Task: estimate the r2SCAN+U result for TiVO4 in C2.
Answer: average net Bader charge per Ti atom 2.41 e, average net Bader charge per V atom 2.23 e and average net Bader charge per O atom -1.16 e

Q: What does r²SCAN give for ZnPd$_{4}$Mn in C2/m?
A: The average net Bader charge per Mn atom is 0.90 e, the average net Bader charge per Pd atom is -0.35 e and the average net Bader charge per Zn atom is 0.49 e.

Q: What does r²SCAN give for Sr3Au3Sn in C2/m?
A: The average net Bader charge per Sr atom is 1.37 e, the average net Bader charge per Au atom is -1.30 e and the average net Bader charge per Sn atom is -0.21 e.

Task: estimate the r²SCAN result for Zn$_{3}$Cu$_{2}$Ba$_{2}$ in C2/m.
Answer: average net Bader charge per Ba atom 1.02 e, average net Bader charge per Cu atom -0.52 e and average net Bader charge per Zn atom -0.33 e

Q: What does r²SCAN give for KCsSiO$_{3}$ in P$\bar{1}$?
A: The average net Bader charge per Cs atom is 0.86 e, the average net Bader charge per K atom is 0.86 e, the average net Bader charge per Si atom is 3.26 e and the average net Bader charge per O atom is -1.66 e.

Task: estimate the r²SCAN result for Li$_{2}$PoS$_{3}$ in P2$_{1}$/c.
Answer: average net Bader charge per Li atom 0.91 e, average net Bader charge per Po atom 1.43 e and average net Bader charge per S atom -1.08 e

Task: estimate the r²SCAN result for Rh$_{2}$Ba$_{3}$O$_{7}$ in I4/mmm.
Answer: average net Bader charge per Ba atom 1.57 e, average net Bader charge per Rh atom 1.59 e and average net Bader charge per O atom -1.13 e

Task: estimate the r²SCAN result for Au$_{5}$PtPd$_{6}$ in Cmmm.
Answer: average net Bader charge per Pd atom 0.09 e, average net Bader charge per Pt atom -0.15 e and average net Bader charge per Au atom -0.08 e

Q: What does r²SCAN give for Pd2CuAu3 in Cmmm?
A: The average net Bader charge per Pd atom is 0.04 e, the average net Bader charge per Cu atom is 0.41 e and the average net Bader charge per Au atom is -0.16 e.

Q: What does r2SCAN+rVV10 give for SnSb$_{2}$O$_{3}$Br$_{2}$ in P2$_{1}$/m?
A: The average net Bader charge per Sn atom is 1.33 e, the average net Bader charge per Sb atom is 1.89 e, the average net Bader charge per O atom is -1.29 e and the average net Bader charge per Br atom is -0.62 e.

Task: estimate the r²SCAN result for Rh$_{2}$NiY$_{2}$ in Immm.
Answer: average net Bader charge per Y atom 1.63 e, average net Bader charge per Ni atom -0.49 e and average net Bader charge per Rh atom -1.38 e

Task: estimate the r²SCAN result for Np$_{2}$Ag$_{3}$LiS$_{6}$ in C2/m.
Answer: average net Bader charge per Li atom 0.91 e, average net Bader charge per Ag atom 0.49 e, average net Bader charge per Np atom 2.01 e and average net Bader charge per S atom -1.07 e